{"formula": "CH4 at the mono-Cl-terminated Ge(111) surface, one Cl per topmost Ge", "case": "coverage 0.80 per nm², intact", "xc": "r²SCAN+rVV10", "shortest nonbonded distance from adsorbate H to surface Cl [Å]": 3.27, "largest change in C-H bond length on adsorption [Å]": 0.001}
{"formula": "HCOOH at the mono-Cl-terminated Si(111) surface, one Cl per topmost Si", "case": "coverage 0.87 per nm², intact", "xc": "r²SCAN+rVV10", "shortest nonbonded distance from adsorbate H to surface Cl [Å]": 2.71, "largest change in O-H bond length on adsorption [Å]": 0.003, "largest change in C-O bond length on adsorption [Å]": -0.003, "largest change in C-H bond length on adsorption [Å]": 0.001}